crystal  symmetry  case  functional  remark  result
gas-phase reaction Mo(NMe2)4 + H2O → Mo(NMe2)3(OH) + HNMe2  -  -  r2SCAN-D4//PBE0-D3(BJ)  not checked against measurements; the barrier from the reactants' complex may be much higher  H_TS − ΣH(separated reactants) at 298 K, one step 0.7 kJ/mol
CH3NH on Ru/Si-terminated RuSi(110) (CsCl prototype)  -  -  rev-vdW-DF2  this method missed its lab check  ΔE_form with CH4, NH3 and H2 gases as the energy reference 0.54 eV
amorphous SiO2 with 4.1 OH per nm²  -  etch step (*O)SiF3 + NH3(g) → *OH + SiF3(NH2)(g) (NH3 breaking the last Si-O back bond; once the site has reacted with 2 HF), at the Si that starts bonded to F at 1.56, F at 1.57, F at 1.57 and O at 1.60 Å, whose 1.60 Å bond breaks, 1.45 nm² cell  RPBE//r2SCAN+rVV10  r2SCAN+rVV10 missed its lab check on barriers; a higher saddle may lie on the way; one patch of a glass that a learned potential made; one site of one small amorphous model; the surface is metastable, as it has a lower form  E_act (adsorbed reactants → TS) 1.54 eV; barrier height relative to the separated reactants 1.12 eV; backward barrier from the surface-bound products 0.95 eV
polar orthorhombic ZrO2 (S.G. 29, Pca21), 3.12% O site vacancies, uncompensated  -  (111) film at +2% biaxial strain, Zr32O62 cell  HSE06 on r2SCAN+rVV10 geometries  not checked against measurements  theoretical energy band gap (counting any defect levels) 2.13 eV
Cu  Fm-3m  Ta-H pair (Ta on Cu's site and interstitial H), 108-site supercell, 1.98 Å apart, sharing 4 host neighbours, H beside 5 Cu  RPBE on rescaled r2SCAN geometries  not checked against measurements  E_b (positive if bound) 0.099 eV
bare Pnma-NiSi(010) (shortest cell edge along b)  -  C atom (in C3H10AlN; bonded to 3 H and N; one of 3 alike) of reacted AlH3(NMe3) (split into C3H11AlN (on Ni and Si) and H (on Si)), coverage 0.89 per nm²  r2SCAN on r2SCAN+rVV10 geometries  the thin slab distorts; the surface is metastable, as it has a lower form; other products may be lower  initial-state Bader charge of C (no core hole) 0.25 e; initial-state ΔBE(C 1s) range across like atoms (max − min) 0.09 eV
layered hexagonal phase of Al0.67Sc0.33N with a boron cation fraction of 16.7%, constrained to stay flat  -  clamped to the wurtzite phase's (0001) plane at -1% biaxial strain, one quasi-random Al24Sc16B8N48 cell  r2SCAN+rVV10  -  cell volume normalized per cation site 21.06 Å^3; ratio of the c to the a lattice parameter 1.504; mean of the two in-plane normal stresses (positive in tension) -14.0 GPa
gaseous Ta(NtBu)Br3⁻  -  doublet, anion of: tribromo(tert-butylimido)tantalum  ωB97X-D3(BJ)  -  least positive Hirshfeld spin population of any bromine atom 0.02; highest bromine atomic spin population (Hirshfeld) 0.09
one Se atom on free-standing monovacancy (V_C) graphene  -  -  r2SCAN+rVV10  r2SCAN+rVV10 missed the one such barrier measured  ΔE from the free atom to the saddle point for through-sheet diffusion -1.73 eV
gas-phase dissociation SiMe(SiH3)⁻ → Si(SiH3)⁻ + CH3  -  -  ωB97M-V//ωB97X-D3(BJ)  not checked against measurements  energy change on dissociation at 0 K 2.67 eV
beta-Ga2O3  -  C-for-O substitution next to a N-for-O substitution, charge -1, on the O site with 3 Ga at 1.84 to 1.94 Å, atom: C with 1 N at 1.56 Å and 3 Ga at 1.93 to 1.97 Å, part of the defect  HSE06 ΔSCF on r2SCAN geometries  such values missed their lab check  ΔE_B(C 1s) relative to C_i (q = +4) -9.94 eV
CH3C(CH2)CHC(CH3)CH2O(a) → CH3C(CH)CHC(CH3)CH2O(a) + H(a) on the Ru(10-11) facet  -  -  harmonic transition-state theory on optB88-vdW//rev-vdW-DF2  the same calculation in rev-vdW-DF2 missed its lab check on barriers  log₁₀ of the forward rate constant k_f (s⁻¹) at 200 °C 9.2; log₁₀ of the forward rate constant k_f (s⁻¹) at 300 °C 9.8; log₁₀ of the forward rate constant k_f (s⁻¹) at 400 °C 10.2; lg(k_rev/s⁻¹) at 300 °C, site-normalised, unit coverages 4.8
cubic Ge  #227  B solute atom at an Ge lattice site, coherent TB on (111),, charge -1  r2SCAN (VASP)  -  Bader charge of B at the site nearest the fault plane -0.3 e; distance from B on the site closest to the fault plane to its nearest Ge neighbor 2.153 Å; off-center displacement of B at the site closest to the fault plane 0.01 Å; QTAIM charge of B at a site remote from the fault -0.3 e; shortest nearest-neighbour distance d(B–Ge) at a site remote from the fault 2.155 Å; B off-site displacement (far from the fault plane) 0.00 Å
the gas-phase dissociation CHF=CF → CHF + CF  -  parent molecule: 1,2-difluorovinyl radical  r2SCAN-D4//ωB97X-D3(BJ)  not checked against measurements  dissociation energy at 0 K 4.77 eV
N_O in amorphous In-Ga-Zn-O (In:Ga:Zn = 2:1:1)  -  at an O site originally bonded to Ga at 1.83 Å, Ga at 1.84 Å, Zn at 2.03 Å  DD-PBE0  a learned potential made the glass; not checked against measurements, and a related check on crystals missed; one site in one model  transition level ε(1−/1+) measured down from the CBM 1.15 eV; transition level ε(1−/1+) measured from the VBM 2.18 eV
gaseous ZrEtCl2  -  name: dichloro(ethyl)zirconium  ωB97M-V//ωB97X-D3(BJ)  -  Zr 4d contribution to the orbital from which the electron is removed in vertical ionisation 72 %; Zr 5s contribution to the orbital from which the electron is removed in vertical ionisation 18 %; fraction of the vertically ionized orbital outside the occupied free-atom shells 4 %; r_rms (ionized orbital, vertical ionization) 1.6 Å
free-standing (01-11) film of 3 cation layers cut from hexagonal (P-3m1) La2O3  -  indexed on a 3.9 × 3.9 × 6.1 Å cell, bare  one-shot HSE06 on r2SCAN+rVV10 orbitals and geometries  this method missed its lab check; the k-mesh can miss a band edge  bulk-referenced ionization potential (average of the two surfaces) 5.72 eV
surface reaction MoF2_ads → MoF_ads + F_ads on Mo(110) with 6.2 × 10¹⁴ cm⁻² of preadsorbed I  -  1.12 nm² cell  rev-vdW-DF2  this method missed its lab check on clean surfaces' barriers; the saddle has no imaginary mode on a rigid slab  forward barrier E_a,fwd, referenced to the adsorbed reactant 0.51 eV; E_a,rev (from separately adsorbed products) 0.64 eV; change in transition-state energy from the clean surface, with both energies relative to the gas 0.87 eV
Cl-adsorbed GaAs(110) (θ = 11.8 Cl/nm², initially adsorbate-free surface)  -  removal of one surface atom as GaCl3(g), 1.35 nm² cell  HSE06//r2SCAN+rVV10  not checked against measurements; a rebuilt layer, which a real surface needn't reach; an upper bound  ΔE_removal at the most favorable site found, with any ligands drawn from the surface -0.02 eV
second transition state in the aqueous cleavage of the Si-F bond of Si(SiH3)3-F (a cluster model of silicon after a halogen's etch) by water (helped by NH3)  -  3 further explicit waters, etchant at 1 mol/L, associative path; at this point: Si-F breaks  ωB97M-V/SMD//B3LYP-D4  -  Wiberg bond index (WBI) for the Si-F bond to the departing group 0.15; partial charge on the central Si from IAO population analysis 0.62 e; net atomic charge of the leaving F from IAO population analysis -0.70 e
non-crystalline SiCN hydrogenated to 39 at.% H (cell formula Si36N22C28H54)  -  reaction Si-C + HCl → Si-Cl + H-C of one molecule with one Si-C bond, at one 1.87 Å bond picked as typical, with the attacked Si bonded to 1 N and 3 C, and the leaving C to 2 H and 2 Si at angles of 105°, 113° and 117° to the bond, at the transition state  r2SCAN+rVV10  the glass is a bond-switching model; the highest of 2 saddles  imaginary frequency (rest of the glass fixed) 62 1/cm; leaving-group distance d(Si–C_lg) at the attacked Si 2.54 Å; distance of the molecule's chlorine atom from the attacked silicon atom 3.04 Å; distance between the attacking molecule's chlorine and the transferring hydrogen 2.12 Å; distance between the leaving-group carbon and the transferring hydrogen 1.13 Å
a parallel bilayer of HfS2 on H-MoTe2 in AbA BcA stacking  -  sites lettered from the bottom, anions in capitals, strained to a common lattice  DFT (LDA)  not checked against measurements; rough, as the gap is nearly or fully closed  VB edge position relative to E_vac on the upper side -5.551 eV; CBM vs. vacuum (top surface) -5.545 eV
silicon (100) surface (2×1) whose dimers each carry one hydrogen atom and one OH group, with all the groups on the same side of the row  -  Cl atom (bonded to Si of the surface) of reacted BCl3 (split into BCl2HO (with OH from the slab, with no bond to the surface) and Cl (on Si)), coverage 0.85 per nm²  r2SCAN+rVV10  other products may be lower  Cl(adsorbate)-Si(surface) bond distance 2.10 Å; height above the topmost non-hydrogen atom of the adsorbate-free surface 0.4 Å
AlClI2 adsorbed on the Al/Sc termination of Al3Sc(111)  -  -  RPBE//rev-vdW-DF2  the same calculation in rev-vdW-DF2 missed its lab check  adsorbate binding energy (negative = attractive) -1.16 eV; E_form using solid Al and HCl, HI and H2 gases as references -3.90 eV
CO2 on Rh(111) with 11.9 preadsorbed F atoms per nm²  -  1.01 nm² cell  RPBE//rev-vdW-DF2  the same calculation in rev-vdW-DF2 missed its lab check on clean surfaces; it binds differently on the clean surface  adsorption energy difference from the bare surface (positive if weaker) 0.27 eV
second transition state in the aqueous cleavage of the Si-H bond of Si(SiH3)3-H (a cluster model of silicon) by OH⁻ with N(CH3)4⁺  -  3 further explicit waters, etchant at 1 mol/L, its parts already together, associative path; at this point: Si-H breaks  B3LYP-D4/C-PCM  -  length of the Si–H bond to the leaving group 2.308 Å; magnitude of the imaginary frequency ν‡ 133 1/cm
gaseous GeCl3(OiPr)⁻  -  doublet, anion of: trichloro(isopropoxy)germane  ωB97X-D3(BJ)  -  Ge Hirshfeld charge 0.30 e; minimum Hirshfeld charge on a single Cl atom -0.35 e; most positive chlorine Hirshfeld atomic charge -0.27 e; Hirshfeld partial charge of the isopropoxo ligand -0.33 e; integrated spin density on the Ge atom (Hirshfeld partitioning) 0.43; least positive Hirshfeld spin population of any chlorine atom 0.09
transition state in the aqueous cleavage of the Ge-Si bond of GeH2(SiH3)-SiH3 (a cluster model of SiGe) by water (helped by H3PO4)  -  3 further explicit waters, etchant at 1 mol/L, direct path with no adduct; at this point: Ge-O forms, Ge-Si breaks and H transfer  ωB97M-V/SMD//B3LYP-D4  -  Wiberg bond index (WBI) for the Ge-Si bond to the departing group 0.21; partial charge on the central Ge from IAO population analysis 0.52 e; net atomic charge of the leaving Si from IAO population analysis 0.05 e; Wiberg bond order (WBO) of the forming germanium–oxygen bond 0.45
(2×1)-reconstructed Si(100) with each dimer atom capped by a single Cl compared with amorphous SiO2 bearing 4.1 OH/nm²  -  initial uptake of HfCl4 after the inhibitor (dimethylamino)trimethylsilane (100 Pa; a full layer wherever it stays), precursor at 10 Pa  transition-state theory on HSE06-D3(BJ)//r2SCAN+rVV10 (no better than guessing on published processes)  r2SCAN+rVV10 missed its lab check on sticking probabilities; first steps on ideal surfaces, not a film's selectivity; one patch of a glass that a learned potential made; the limits are for a further step that takes 1 s or no time; the slab has a lower form; this approach missed its lab check on selectivity; uptake on Cl-terminated Si is rough; uptake on SiO2 may be too high  lower-bound log10 uptake selectivity (rate on Cl-terminated Si over rate on SiO2) at 150 °C -23.4; lower-bound log10 uptake selectivity (rate on Cl-terminated Si over rate on SiO2) at 250 °C -21.1; upper bound on log₁₀[r_uptake(Cl-terminated Si)/r_uptake(SiO2)] at T = 150 °C -13.8; upper bound on log₁₀[r_uptake(Cl-terminated Si)/r_uptake(SiO2)] at T = 250 °C -11.1
fourth transition state in the aqueous cleavage of the Si-N bond of Si(NH2)2F-NH2 (a cluster model of silicon nitride) by acid hydrolysis with H3O⁺  -  3 further explicit waters, etchant at 1 mol/L, associative path; at this point: Si-O forms  B3LYP-D4/C-PCM  the vibrations don't confirm a saddle  length of the Si–N bond to the leaving group 1.938 Å; magnitude of the imaginary frequency ν‡ 29 1/cm; Si-O distance (forming bond) 2.226 Å; ∠(forming bond, bond to LG) 81 °
gaseous MoCl3(OtBu)  -  name: (tert-butoxo)trichloromolybdenum  ωB97M-V without VV10//ωB97X-D3(BJ)  -  dipole moment μ 4.73 D
bilayer of MoSSe (Se-Mo-S from the bottom) on MoSSe (S-Mo-Se from the bottom) sliding from AbA BcB to AbA CaC stacking  -  sites lettered from the bottom, anions in capitals  DFT (LDA)  not checked against measurements; the LDA lacks long-range dispersion  interlayer adhesion energy 12.32 meV/Å²